Calculated properties

monoclinic hafnium dioxide (P21/c), Nb(Hf)-Sr(Hf) complex, charge -2, spin 1/2, about C1 symmetry, nucleus: Sr with 7 O at 2.29 to 2.47 Å, part of the defect, 3.31 Å from the atom with the most spin by DD-PBE0 on HSE06 geometries (remark: the isotropic part lacks core polarization) => isotropic ⁸⁷Sr hyperfine coupling constant -0.12 MHz, axial part (A∥ − A_iso)/2 of the ⁸⁷Sr hyperfine interaction -0.10 MHz
wurtzite gallium(III) nitride (P63mc), Sr(Ga), charge 0, spin 1/2, about Cs symmetry, nucleus: Sr with 5 N at 2.31 to 3.05 Å, part of the defect, 2.32 Å from the atom with the most spin by r²SCAN on HSE06 geometries (remark: the isotropic part lacks core polarization) => isotropic ⁸⁷Sr hyperfine coupling constant 1.91 MHz, axial part (A∥ − A_iso)/2 of the ⁸⁷Sr hyperfine interaction -13.5 MHz